First-principles data

OsFeNi₆ (C2/m), +1.5% biaxial strain in the (001) plane
functional: PBE
longest distance from Os to its first shell of neighbours: 2.573 Å
strain normal to the (001) plane: -1.431 %

Li₈S₃O (Pm3̄m), +2.25% biaxial strain in the (001) plane, other dimensions held
functional: PBE
theoretical band gap: 2.93 eV

MgS (P6₃mc)
functional: PBE0@PBE
theoretical smallest direct gap: 5.090 eV

zinc-blende CdTe (F4̄3m), +0.75% biaxial strain in the (001) plane
functional: PBEsol
energy relative to the unstrained cell: 0.484 meV/atom
mean in-plane stress, positive in tension: 0.299 GPa

CdS (P6̄m2)
functional: MACE-MPA-0 (machine-learned potential)
remark: doubtful: it includes the strain energy of another functional's geometry
formation energy: -0.36 eV/atom
experiment: CdS (P63mc): formation enthalpy -155 kJ/mol (298 K)

MnAu₂ (I4/mmm), +0.8% biaxial strain in the (001) plane
functional: PBEsol
volume: 16.2 Å³/atom

δ-HfN
functional: revPBE
density of states within about 0.2 eV of the Fermi level: 0.292 states/eV per atom

double perovskite Ba₂CaMoO₆
functional: HSE06@PBE
theoretical band gap: 3.93 eV

NbW₂CN₂ (P6̄m2), +2.4% uniaxial strain along [0001]
functional: LDA
mean transverse strain: -0.534 %

ordered NaBr₀.₇₅Cl₀.₂₅ (Pm3̄m)
functional: PBE
theoretical smallest direct gap: 4.272 eV

NbPCl (P-6m2), at 3 GPa
functional: PBE+D3(BJ)
density of states within about 0.4 eV of the Fermi level: 0.611 states/eV per atom

BaZrPI (R3m), -1.6% biaxial strain in the (10-10) plane
functional: PBEsol
lattice constant a: 4.104 Å
lattice constant c: 23.22 Å
density: 5.781 g/cm³
mean distance to the nearest neighbour: 2.820 Å
shortest distance from I to its first shell of neighbours: 3.088 Å
longest distance from I to its first shell of neighbours: 3.124 Å

InScZnO4 (R3m)
functional: rev-vdW-DF2
theoretical band gap: 1.86 eV

ordered Ta₀.₂₅Nb₀.₇₅Se₂ (P2/m), +1% biaxial strain in the (100) plane
functional: GFN1-xTB (tight binding)
density of states within about 0.4 eV of the Fermi level: 1.258 states/eV per atom
energy relative to the unstrained cell: 1.682 meV/atom
mean in-plane stress, positive in tension: 1.215 GPa

Mo₃ReS₈ (Pmm2)
functional: rev-vdW-DF2
density of states within about 0.4 eV of the Fermi level: 0.259 states/eV per atom

AuCuSnSb (P3m1), on the lattice of AuCuSnBi
functional: PBE
density of states within about 0.2 eV of the Fermi level: 0.458 states/eV per atom
Drude plasma energy (mean over directions): 6.511 eV
Drude plasma energy (in the basal plane): 6.919 eV
Drude plasma energy (along c): 5.607 eV
resistivity times mean free path, ρλ (mean over directions): 11.31 10⁻¹⁶ Ω m²
resistivity times mean free path, ρλ (in the basal plane): 10.22 10⁻¹⁶ Ω m²

MgZnO2 (P3m1)
functional: MACE-MPA-0 (machine-learned potential)
energy relative to the P-4m2 structure: -7.27 meV/atom

ordered In₀.₂₅Ga₀.₇₅Se₀.₇₅S₀.₂₅ (P3m1), +1.5% uniaxial strain along [0001]
functional: PBE+D3(BJ)
lattice constant a: 3.789 Å
lattice constant c: 16.29 Å
density: 4.862 g/cm³
mean distance to the nearest neighbour: 2.483 Å
shortest distance from Ga to its first shell of neighbours: 2.450 Å
longest distance from Ga to its first shell of neighbours: 2.630 Å

hexagonal-diamond Ge (P6₃/mmc), started as lonsdaleite
functional: RPBE
theoretical band gap: 0.00 eV

Cu₆SeO₅ (Cm)
functional: rSCAN
density of states within about 0.4 eV of the Fermi level: 0.725 states/eV per atom

RuRh₂CoAl₄ (P4mm), -1.5% biaxial strain in the (001) plane
functional: MACE-MPA-0 (machine-learned potential)
energy relative to the unstrained cell: 7.013 meV/atom
mean in-plane stress, positive in tension: -5.745 GPa

RuAl (P6̄m2), on the lattice of CoAl
functional: PET-OMat-S (machine-learned potential)
lowest optical phonon at the zone centre (negative if imaginary): 262.4 cm⁻¹

ordered Sn₀.₅Ge₀.₅O₂ (P4̄2₁m)
functional: PBEsol
mean electron effective mass: 0.19 m_e

Bi₃Sb (Pm)
functional: PBEsol
volume: 33.5 Å³/atom

CaZrCd4Sb4 (P2/m), -1% biaxial strain in the (001) plane
functional: PET-OMAD-S (machine-learned potential)
remark: doubtful: it relaxed to a cell whose proportions differ from the given one's by over 8%
volume: 26.3 Å³/atom

GdPtHgZn (F-43m)
functional: PBEsol
net magnetic moment: 1.78 μB/atom

ZrSnS4 (Cmmm)
functional: revTPSS
density of states within about 0.2 eV of the Fermi level: 0.065 states/eV per atom

14H-SiC (P3m1), +1.5% biaxial strain in the (10-10) plane
functional: GLLB-SC
theoretical band gap: 2.84 eV
experiment: unstrained SiC (4H, P63mc): band gap 3.3 eV

Ca₃V₂O₈ (C2/m)
functional: PBE+U
formation energy: -2.99 eV/atom
experiment: Ca3V2O8 (R3c): formation enthalpy -3782.5 kJ/mol, or -3.0156 eV/atom (298 K)

SbNbH₈ (C2/m)
functional: LDA
density of states within about 0.2 eV of the Fermi level: 0.203 states/eV per atom

CdPbTe₂ (P4̄m2)
functional: PBEsol
density: 5.943 g/cm³
mean distance to the nearest neighbour: 2.905 Å
lattice constant a: 4.755 Å
lattice constant c: 7.103 Å
mean distance from the Pb site to its 4 nearest neighbours: 3.111 Å

TiSiO₄ (P2₁/c), on the lattice of SnSiO4
functional: r2SCAN
remark: doubtful
mean electron effective mass: 2.09 m_e